Simulation summary

crystal & symmetry & system & theory & result \\
\hline
Sb2CrS6 & C2/m & - & rVV10 & wavenumber of the lowest-lying optical phonon at the Brillouin zone centre (negative if imaginary) 54.41 cm^-1 \\
1T-PtSe2 & P-3m1 & Li substituting for Pt, 1 in 9 & HSE06 & mean density of states in a window of roughly ±0.4 eV centred on E_F 0.235 states/eV per atom \\